DFT results

Compound, Symmetry, Method, Formation energy [eV per atom]
orthorhombic Fe2OsAs6, Pnnm, r2SCAN, -0.17